Calculated properties

crystal & symmetry & system & measured & functional & remark & result \\
\hline
ilmenite-type MgGeO3 & R-3 & - & MgGeO3 (phase not stated): formation enthalpy = -1208.3 kJ/mol, or -2.5046 eV/atom (298 K) & SevenNet-l3i5 (machine-learned potential) & - & formation energy -2.12 eV per atom \\
monoclinic Al2 Ga4 N3 Sb3 & Pm & - & - & PBEsol & - & formation energy -0.28 eV per atom \\
(010) orthorhombic Ag1 Se1 Tl1 surface & Pnma & film 4.7 angstroms in thickness & - & PET-OMAD-S (machine-learned potential) & - & γ_surf 0.28 J/m^2 \\
tetragonal Cs1 O8 Rb2 Ta1 & I-42m & - & - & r2SCAN & - & formation energy -1.57 eV per atom \\
Cs2AgInBr6 & I4/mmm & Se substituting for Br, 1 in 18 & - & PBE & - & mean distance between the dopant and its 2 nearest neighbours 2.524 Å; ΔV_atom/V_atom 6.694 % \\
Sc3BTl & Pm-3m & - & - & LDA & doubtful & D(E) averaged from about 0.4 eV below to about 0.4 eV above EF 0.808 states/eV per atom \\
(100) β-ThNi2P2 surface & - & film 10.2 angstroms in thickness & - & r2SCAN & - & D(E) averaged from about 0.2 eV below to about 0.2 eV above EF 0.505 states/eV per atom \\
Cs2Ni3P2I2 & Fmm2 & Cu substituting for Ni (site 2 of 2), 16.7% Cu & - & PBEsol & - & a-axis length 6.317 Å; b-axis lattice constant 14.90 Å; c-axis length 11.02 Å; mean distance between the dopant and its 2 nearest neighbours 2.274 Å; ΔV_atom/V_atom 1.144 % \\
(010) monoclinic C1 Ge4 Pb1 Si3 Sn1 surface & Cm & film 3.9 angstroms in thickness & - & PBE & - & computed bandgap 0.58 eV \\
monoclinic Ag2 Ba1 O4 Zr1 & C2/m & - & - & HSE06@PBE & - & computed bandgap 3.39 eV \\
monoclinic N5 Sc3 Y2 & C2/m & neutral scandium vacancy (site 1 of 2), 30-site supercell & - & LDA & - & cell spin magnetic moment 1.019 μ_B; largest local magnetic moment (spin contribution) 0.136 μ_B \\
NaCl-type NaH & - & - & a = 4.88 Å (rock salt, X-ray diffraction) & PBEsol & - & a-axis length 4.791 Å \\
trigonal Ge3 Sn1 & P3m1 & neutral tin vacancy (next to 1 Ge and 3 Sn), 36-atom supercell, Sn-rich conditions & - & revTPSS & doubtful: it includes the strain energy of another functional's geometry & defect formation energy -0.16 eV \\
tetragonal Nb2 O6 Pb1 Sr1 & I-42m & - & - & PBE & - & D(E) averaged from about 0.2 eV below to about 0.2 eV above EF 0.330 states/eV per atom \\
(010) monoclinic C4 Ta3 Zr1 surface & P21/m & film 8.0 angstroms in thickness & - & PBE & - & mean distance to the closest neighbouring atom 2.156 Å; geometric slab thickness excluding atomic radii 6.440 Å; shortest nearest-neighbor distance 2.074 Å \\
monoclinic Al1 Cu3 In2 O6 & C2/m & - & - & PBE & - & formation energy -1.38 eV per atom \\
GeSb2Te4 & R-3m & (10-11) surface, 3.7 Å film & - & LDA & - & γ_surf 0.57 J/m^2 \\
trigonal Hf1 N3 Ti2 & P-3m1 & - & - & PBE & - & cell volume per atom 10.3 Å3/atom \\
hexagonal C2 Si1 Ti1 & P63mc & neutral hydrogen in an interstitial position, 32-atom supercell, elemental reference states & - & PBE & - & defect formation energy 0.59 eV \\
quartz (SiO2) & P3121 & (10-10) face, film 5.7 angstroms in thickness & surface energy = 1.03 J/m² (quartz, single crystal, (10-10) face, fracture surface energy, may include dissipation, double cantilever beam cleavage) & MACE-MPA-0+D3(BJ) (machine-learned potential) & - & γ_surf 2.02 J/m^2 \\
wurtzite AlAs & - & germanium on the aluminum site, 5.56% Ge doping & - & r2SCAN & - & a-axis length 4.018 Å; c-axis length 6.577 Å; mean distance between the dopant and its 4 nearest neighbours 2.529 Å; ΔV_atom/V_atom 0.512 % \\
tetragonal S1 Se1 Ta4 & P4mm & tellurium on the sulfur site, 1 in every 4 substituted & - & PET-OMAD-S (machine-learned potential) & - & ΔE_sub 1.28 eV \\
Pt & Fm-3m & - & - & LDA & doubtful & D(E) averaged from about 0.4 eV below to about 0.4 eV above EF 1.488 states/eV per atom \\
cubic B6 La1 & Pm-3m & neutral oxygen in an interstitial position, 28-site supercell & - & PBEsol & - & max. displacement of host atoms 0.355 Å \\
orthorhombic TiNiSi & Pnma & (010) surface, 3.7 Å film & - & PW91 & - & D(E) averaged from about 0.2 eV below to about 0.2 eV above EF 0.863 states/eV per atom \\
(001) orthorhombic MnP surface & Pnma & film 11.7 angstroms in thickness & - & SevenNet-0 (machine-learned potential) & - & γ_surf 1.60 J/m^2 \\
S1 Se3 Ta2 & - & isolated sheet & - & PBEsol & - & D(E) averaged from about 0.4 eV below to about 0.4 eV above EF 0.602 states/eV per atom \\
(001) orthorhombic Cr2 Si6 W1 surface & C222 & film 19.2 angstroms in thickness & - & LDA & doubtful: it includes the strain energy of another functional's geometry & γ_surf 2.21 J/m^2 \\
Zn2Te3O8 & C2/c & (001) surface, 5.8 Å film & - & SCAN & doubtful: it includes the strain energy of another functional's geometry & γ_surf 0.43 J/m^2 \\
MgZnSi2N4 & Pc & - & - & PBE+D3(BJ) & doubtful: it includes the strain energy of another functional's geometry & enthalpy of mixing ΔH_mix from the Pna21 end members MgSiN2 and ZnSiN2 -3.905 meV atom⁻¹ \\
(001) orthorhombic Hf1 N3 Zr2 surface & Immm & film 4.8 angstroms in thickness & - & PBE & - & computed bandgap 0.00 eV \\
orthorhombic Al3 Hf2 & Fdd2 & neutral aluminum vacancy (11-fold site), 30-site supercell & - & PBEsol & - & D(E) averaged from about 0.4 eV below to about 0.4 eV above EF 0.598 states/eV per atom \\